PBEsol on HSE06 geometries run on α-aluminium oxide (space group R3̄c), Zn_Al–V_O complex, charge +2, spin 1/2, about C1 symmetry, nucleus: O with 3 Al at 1.84 to 2.03 Å and 1 Zn at 2.01 Å, 2.55 Å from the atom with the most spin finished: ¹⁷O isotropic hyperfine coupling constant = -18.1 MHz, anisotropic part b of the ¹⁷O hyperfine interaction (A∥ = a_iso + 2b) = -23.0 MHz, Voronoi atomic spin population ρ = 0.141 electrons
HSE06 on r²SCAN geometries run on amorphous ternary oxide containing indium and gallium in a mole ratio of 1 to 5, Ga atom (bonded to 4 O; 3.03 Å from the defect) at interstitial H (charge -1; as a hydroxyl; nearest metals Ga at 2.5 Å, Ga at 2.6 Å, Ga at 2.8 Å, Ga at 3.0 Å and Ga at 3.2 Å) (remark: such values missed their lab check; a learned potential made the glass; metals trap two of the electrons, and in HSE06 such forms are almost never as stable as charge +1; includes a lasting rearrangement of the glass) finished: ⁷¹Ga quadrupole coupling C_Q (eQV_zz/h) = -8.5 MHz
transition-state theory on rev-vdW-DF2//r²SCAN+rVV10 run on H-terminated Ge(111) with one H per top-layer Ge atom, etch step (*Ge)3Ge(OCH3) + HCl(g) → (*Ge)2GeCl(OCH3) + *GeH (HCl breaking the Ge-Ge back bond), 1.25 nm² slab cell (remark: r2SCAN+rVV10 missed its lab check on barriers) finished: log10 of the rate per vacant site in s⁻¹ for barrier crossing from the gas phase, 1 Torr and 25 °C = -19.9, log10 of the rate per vacant site in s⁻¹ for barrier crossing from the gas phase, 1 Torr and 250 °C = -10.1, log10 of the rate per vacant site in s⁻¹ for barrier crossing from the gas phase, 1 Torr and 600 °C = -4.7, log10(k/s⁻¹) from the adsorbed state at 25 °C = -16.9, log10(k/s⁻¹) from the adsorbed state at 250 °C = -4.3, log10(k/s⁻¹) from the adsorbed state at 600 °C = 2.5
binary-encounter-Bethe (BEB) theory on G0W0 levels//ωB97X-D3(BJ) run on gaseous AuMe2(PMe3), name: dimethyl(trimethylphosphine)gold (remark: not checked against measurements) finished: electron-impact ionization rate constant (Maxwellian EEDF, Te = 2 eV) = 1.6e-15 m³/s, electron-impact ionization rate constant (Maxwellian EEDF, Te = 3 eV) = 9e-15 m³/s, electron-impact ionization rate constant (Maxwellian EEDF, Te = 5 eV) = 4.7e-14 m³/s, electron-impact ionization rate constant (Maxwellian EEDF, Te = 10 eV) = 2.2e-13 m³/s
ωB97M-V//r²SCAN+rVV10 run on amorphous form of HfF₄, ligand transfer F* + Al(CH3)3 → CH3* + AlF(CH3)2, which hands CH3 to a top Hf atom (originally bonded to 6 F), 1.39 nm² slab cell (remark: r2SCAN+rVV10 missed its lab check on barriers; a higher saddle may lie on the way; a lower path may exist; a more strongly bound state lies off this path; one site of one small amorphous model) finished: overall energy barrier, desorption included (largest energy rise from any state to any later state) = 1.81 eV
HSE06 run on wurtzite gallium(III) nitride, Fe_Ga–Nᵢ complex, charge +2, spin 2, about C1 symmetry, nucleus: Fe with 5 N at 1.93 to 2.04 Å, part of the defect and with the most spin (remark: transition-metal guests' couplings missed their lab check; may be spin-contaminated; the orbital term is left out, and may be large) finished: isotropic ⁵⁷Fe hyperfine coupling constant A_iso = -11.2 MHz, anisotropic ⁵⁷Fe hyperfine coupling constant b (A∥ = a + 2b) = 2.06 MHz
r²SCAN molecular dynamics run on HCl-dosed clean amorphous InGaZnO₄, 7.7 HCl/nm², recoil ejection of ZnCl from the surface, 5.208 eV recoil along the outward surface normal applied to ZnCl as a unit, bridging ligands included, 1 Zn-O, 2 Zn-Cl and 1 Cl-Zn surface bonds, Zn 0.91 Å beneath the topmost atom, 1.16 nm² supercell, T = 0 K, single MD trajectory (remark: may be off, as the trajectory didn't conserve energy well; a learned potential made the glass) finished: PE gain (t = 17.8 fs) = 0.85 eV, PE gain (t = 35.8 fs) = 1.80 eV, PE gain (t = 59.8 fs) = 2.75 eV, PE gain (t = 89.8 fs) = 3.07 eV, PE gain (t = 130.3 fs) = 3.35 eV, PE gain (t = 173.8 fs) = 3.35 eV
r²SCAN ΔSCF on r²SCAN+rVV10 geometries run on bare Si(100) in the p(2×2) buckled-dimer reconstruction, surface Si atom (bonded to 3 Si, and to Ta of the adsorbate; 0.2 Å below the adsorbate-free surface's top heavy atom) beside reacted Ta(NtBu)(NEt2)3 (split into C12H29N3Ta (on Si) and C4H10N (on Si)), surface concentration Γ = 0.42 nm⁻² (remark: its lab check passed, but had no case like this; other products may be lower) finished: Si 2p3/2 BE (vs. E_vac of the adsorbate-free surface, one-point calibration to experiment) = 104.40 eV, EB(Si 2p3/2) − EB(substrate Si 2p3/2) = 0.16 eV, initial-state component of the Si 2p3/2 binding energy shift with respect to the substrate line = 0.14 eV, final-state relaxation term in BE(Si 2p3/2) − BE(substrate Si 2p3/2) = 0.02 eV
RPBE ΔSCF on r²SCAN+rVV10 geometries run on (2×2)-O_hcp/Ru(0001) at θ_O = 0.25, surface O atom (bonded to Ru, and to Si of the adsorbate; 0.9 Å above the adsorbate-free surface's top heavy atom) beside the adsorbed product of the step Si2Cl6 → SiCl3* + SiCl3* (SiCl3 = trichlorosilyl), surface concentration Γ = 0.99 nm⁻² (remark: its lab check passed, but had no case like this; the product may have lower forms) finished: O 1s core-level binding energy (CLBE, Fermi-level reference, aligned to one measured peak) = 530.18 eV
PBE0-D3(BJ)//ωB97X-D3(BJ) run on pre-reactive complex for the protonolysis reaction Ga(C₂H₅)(OH)₂ + H₂O → Ga(OH)₃ + C₂H₆ in the gas phase, spin-zero state (remark: not checked against measurements) finished: ΔH_298 with respect to the isolated reactants = -55.5 kJ mol⁻¹
r2SCAN run on amorphous ternary oxide containing indium and zinc in a mole ratio of 1 to 3, O atom (bonded to 2 In and 2 Zn; 3.09 Å from the defect) at an O vacancy with one H 4.1 Å away (charge -1; as H on metal; the missing O was bonded to 1 In and 3 Zn; the metals nearest to the vacant site are In at 1.4 Å, Zn at 1.8 Å, Zn at 2.1 Å, Zn at 2.7 Å and Zn at 3.3 Å) (remark: not checked against measurements; a learned potential made the glass; it may ionize in a larger cell; metals trap two of the electrons, and in HSE06 such forms are almost never as stable as charge +1; without the cell's charged background, about 0.2 eV higher per unit of positive charge; with the core hole its sign may differ) finished: O 1s binding energy shift in the initial-state approximation, relative to the O mean in the pristine film = 0.33 eV, initial-state contribution to the O 1s binding energy shift, referenced to the same atom with no defect present = 0.01 eV
HSE06 on r²SCAN+rVV10 geometries run on a free-standing (011) film of 8 cation layers cut from monoclinic (P21/c) Hf0.5Zr0.5O2, Hf and Zr in alternate planes, with 1 × (3 O replaced by 2 N) on each face per 38 Å² cell (remark: not checked against measurements; the k-mesh can miss a band edge) finished: electron affinity χ referenced to the bulk CBM on the side with the higher vacuum level = 0.57 eV, electron affinity E_vac − EC (bulk EC, lower of the two faces' vacuum levels) = 0.53 eV